First-principles data

When a sheet of Cu2Ga2SeSTe2 is calculated with PBEsol+D3(BJ), the density of states within about 0.2 eV of the Fermi energy is 0.234 states/eV per atom.
We ran DFT-PBE on Pd4Co2Si3 (Amm2) and found that its density of states within about 0.2 eV of the Fermi energy is 0.589 states/eV per atom, its spin polarization ratio near the Fermi energy is -21.01 % and its largest local spin magnetic moment μ_spin is 0.377 μ_B.
We ran DFT-PBE on ZrNb (R-3m) and found that its density of states within about 0.2 eV of the Fermi energy is 1.527 states/eV per atom and its average electron speed at the Fermi level is 4.677 10⁵ m/s.
We ran PBE+D4 on CuO (P42/mmc) and found that its density of states within about 0.2 eV of the Fermi energy is 0.544 states/eV per atom and its average electron speed at the Fermi level is 3.041 10⁵ m/s.
We ran DFT (LDA) on Pd3Ag3Sn2 (Pmm2) (in the Ni3Ag3Sn2 lattice) and found that its density of states within about 0.2 eV of the Fermi energy is 0.332 states/eV per atom.
We ran DFT-PBE on Ni2CuSn (Amm2) (strained +2.25% in shear between [010] and [001]) and found that its density of states within about 0.2 eV of the Fermi energy is 0.629 states/eV per atom, its elastic strain energy is 0.954 meV atom⁻¹ and its shear stress is 1.062 GPa.
When ZrClF (P63/mmc) is calculated with DFT-PBEsol, the density of states within about 0.2 eV of the Fermi energy is 1.004 states/eV per atom.
We ran WC on WP (P-6m2) (-3% biaxial strain parallel to (0001)) and found that its density of states within about 0.2 eV of the Fermi energy is 0.344 states/eV per atom, its average electron speed at the Fermi level is 7.511 10⁵ m/s, its elastic strain energy is 35.84 meV atom⁻¹ and its direction-averaged in-plane stress σ_ip (positive for tension) is -13.25 GPa.
When CaZn2Pb2 (P4/nmm) is calculated with DFT-r2SCAN, the density of states within about 0.2 eV of the Fermi energy is 0.252 states/eV per atom.
We ran revPBE on Co5Pd3 (P-6m2) and found that its density of states within about 0.2 eV of the Fermi energy is 1.055 states/eV per atom, its spin polarization ratio near the Fermi energy is -57.15 % and its largest local spin magnetic moment μ_spin is 1.923 μ_B.
When NbW3 (Pm-3m) is calculated with DFT-r2SCAN, the density of states within about 0.2 eV of the Fermi energy is 1.381 states/eV per atom and the average electron speed at the Fermi level is 3.531 10⁵ m/s.
We ran DFT-PBEsol on Ir2Cu (I4/mcm) and found that its density of states within about 0.2 eV of the Fermi energy is 1.417 states/eV per atom.
When Fe6GaBi (P-6m2) is calculated with DFT (LDA), the density of states within about 0.2 eV of the Fermi energy is 0.934 states/eV per atom, the spin polarization ratio near the Fermi energy is -33.94 % and the largest local spin magnetic moment μ_spin is 2.014 μ_B.
We ran DFT-PBEsol on FeCo2NiB2 (Cm) (+1.2% shear strain between [010] and [100]) and found that its density of states within about 0.2 eV of the Fermi energy is 1.046 states/eV per atom, its spin polarization ratio near the Fermi energy is -45.51 %, its largest local spin magnetic moment μ_spin is 1.807 μ_B, its elastic strain energy is 0.421 meV atom⁻¹ and its shear stress is 1.333 GPa.
When LiHfZr2 (Pmm2) is calculated with DFT (LDA), the density of states within about 0.2 eV of the Fermi energy is 1.221 states/eV per atom.
We ran revPBE on Co2AgPd (P2/m) (uniaxial strain ε = +1% along [001]) and found that its density of states within about 0.2 eV of the Fermi energy is 1.125 states/eV per atom, its average electron speed at the Fermi level is 2.904 10⁵ m/s, its spin polarization ratio near the Fermi energy is -73.49 % and its largest local spin magnetic moment μ_spin is 1.875 μ_B.
We ran TPSS on Ti2NbTa2C5 (R3m) and found that its density of states within about 0.2 eV of the Fermi energy is 0.306 states/eV per atom.
We ran DFT-PBE on CdMnO2 (R-3m) (+2.4% biaxial strain in the (0001) plane, other dimensions held) (remark: doubtful) and found that its density of states within about 0.2 eV of the Fermi energy is 0.156 states/eV per atom and its spin polarization ratio near the Fermi energy is 84.89 %.
We ran LAK on GaAl (C2/m) (remark: doubtful: the k-mesh, or the interpolation on it, may be too coarse) and found that its density of states within about 0.2 eV of the Fermi energy is 0.358 states/eV per atom.
When TiW2N3 (I4/mmm) is calculated with DFT-PBEsol, the density of states within about 0.2 eV of the Fermi energy is 0.534 states/eV per atom.
When NbAg (R-3m) is calculated with r2SCAN+rVV10, the density of states within about 0.2 eV of the Fermi energy is 0.843 states/eV per atom, the average electron speed at the Fermi level is 5.885 10⁵ m/s and the energy difference ΔE with respect to the Cmmm phase is 50.11 meV atom⁻¹.
We ran WC on ε-HfH2 (I4/mmm) and found that its density of states within about 0.2 eV of the Fermi energy is 0.165 states/eV per atom and its average electron speed at the Fermi level is 5.156 10⁵ m/s.
We ran DFT-PBEsol on Hf2Zr2NbC3N2 (Imm2) ((100)-plane biaxial strain: -4.5%, cell clamped out of plane) and found that its density of states within about 0.2 eV of the Fermi energy is 0.243 states/eV per atom, its elastic strain energy is 113.0 meV atom⁻¹ and its direction-averaged in-plane stress σ_ip (positive for tension) is -37.53 GPa.
We ran optB88-vdW on NbTaSi (Ima2) (in the HfTaSi lattice) and found that its density of states within about 0.2 eV of the Fermi energy is 0.670 states/eV per atom.
We ran DFT-r2SCAN on Co2SiGe (P4/mmm) (uniaxial strain ε = -2% along [110]) and found that its density of states within about 0.2 eV of the Fermi energy is 0.301 states/eV per atom, its average electron speed at the Fermi level is 5.182 10⁵ m/s, its spin polarization ratio near the Fermi energy is -13.77 % and its largest local spin magnetic moment μ_spin is 0.957 μ_B.
We ran DFT-PBEsol on TiTaCo3Al3 (Pmm2) (P = 6 GPa) and found that its density of states within about 0.2 eV of the Fermi energy is 0.889 states/eV per atom.
When Mo4AlCP2 (P-3m1) is calculated with DFT-r2SCAN, the density of states within about 0.2 eV of the Fermi energy is 0.687 states/eV per atom.
We ran rSCAN on Li4In2GaBi (R-3m) (remark: doubtful) and found that its density of states within about 0.2 eV of the Fermi energy is 0.292 states/eV per atom.
We ran DFT-r2SCAN on Li2NbBiSe6 (R-3) and found that its density of states within about 0.2 eV of the Fermi energy is 0.621 states/eV per atom.
When Ir7Ni (C2/m) (-1.2% biaxial strain parallel to (100)) is calculated with DFT-PBE, the density of states within about 0.2 eV of the Fermi energy is 1.040 states/eV per atom.
We ran DFT-PBEsol on an ultrathin sheet of CrSe2 (remark: not the ground state) and found that its density of states within about 0.2 eV of the Fermi energy is 0.840 states/eV per atom, its spin polarization ratio near the Fermi energy is 88.11 % and its largest local spin magnetic moment μ_spin is 2.276 μ_B.
When TiMoRu3Co3 (Pm) is calculated with DFT (LDA), the density of states within about 0.2 eV of the Fermi energy is 1.209 states/eV per atom.